First-principles data

## ScMo2Al4 (space group I4/mmm)
MACE-MPA-0 (machine-learned potential) results
K0: 123 GPa

## Sc2C3N6 (space group C2/m)
OFR2 results
cell volume per atom: 10.8 Å³/atom